DFT results

With PET-MAD-S 1.6 (machine-learned potential), we obtain for Ru4Pt3 (I4/mmm) an elastic constant C44 of 116.2 GPa, a Poisson's ratio (Hill average) of 0.297, a longitudinal speed of sound in a polycrystal of 5.114 km/s, a transverse speed of sound in a polycrystal of 2.749 km/s and an elastic Debye temperature of 376.9 K. With r²SCAN, we obtain for a neutral F vacancy (next to 1 Cr) in Ag2CrGaF8 (Cmmm) (24-atom cell) (remark: doubtful: a label or description may not fit the structure that was computed) a mean outward shift of the defect site's first shell of neighbours of 0.070 Å. Calculations on the (010) surface of Ca2GaSi (Amm2) (8.8 Å film) with vdW-DF-cx yield a density of states within about 0.2 eV of the Fermi level of 0.416 states/eV per atom. Calculations on a neutral vacant Zr site in hexagonal Hf3ZrN4 (P-6m2) (vs. pure elements, 32 atoms/cell) with BEEF-vdW (remark: doubtful: it includes the strain energy of another functional's geometry) yield a defect formation energy of 3.58 eV. With GGA-PBEsol, we obtain for neutral Cu on the Mn site in cubic LiCu3MnS4 (P-43m) (calculated in a cell of 36 atoms) (remark: doubtful: the average over energy may be far from the value at the Fermi level itself, and can even change the other way) a density of states within about 0.4 eV of the Fermi level of 0.540 states/eV per atom and a spin polarisation near the Fermi level of 47.71 %. Calculations on a (110) slab of cubic MgScAu2 (Fm-3m) (thickness t = 7.0 Å) with HSE12s yield a density of states within about 0.2 eV of the Fermi level of 0.425 states/eV per atom. With rev-vdW-DF2, we obtain for neutral Zn on the Sc site in cubic LaScZn4 (F-43m) (vs. pure elements, 24 atoms/cell) (remark: doubtful: it includes the strain energy of another functional's geometry) a defect formation energy of 0.45 eV. Calculations on neutral interstitial O in rhombohedral MgZnGa4O8 (R3m) (calculated in a cell of 28 atoms) with HSE yield a largest shift of a host atom of 0.850 Å. Calculations on cubic Y3AlN (Pm-3m) with DFT-LDA yield a density of states within about 0.4 eV of the Fermi level of 0.371 states/eV per atom. With r2SCAN+D3(BJ), we obtain for a (110) slab of monoclinic Ag8In2Sn (C2/m) (thickness t = 8.1 Å) a work function of 4.13 eV. Calculations on neutral Mg on the Al site (site 2 of 3) in rhombohedral Mg5Al9 (R-3m) (calculated in a cell of 56 atoms) with BLYP yield a density of states within about 0.4 eV of the Fermi level of 0.419 states/eV per atom. With rVV10, we obtain for monoclinic Sb2SSe2 (C2/m) a volume of 27.1 Å³/atom. With r²SCAN, we obtain for the (110) surface of Co2Pt2NiAl (P4mm) (5.7 Å film) a mean distance to the nearest neighbour of 2.507 Å, a distance between the film's outermost nuclei of 4.147 Å and a shortest distance between two atoms of 2.338 Å. Calculations on a (110) slab of tetragonal Mg4Rh5Ge (P4/mmm) (thickness t = 8.6 Å) with vdW-DF3-opt2 (remark: doubtful: it includes the strain energy of another functional's geometry) yield a surface energy of 1.68 J/m2. Calculations on tetragonal Cs8K2Cu2O4TeS (I4/mmm) with GGA-PBEsol yield a volume of 33.7 Å³/atom. Calculations on monoclinic Sr3Pd2Ge4 (C2/m) with GGA-PBEsol yield a bulk modulus of 61 GPa.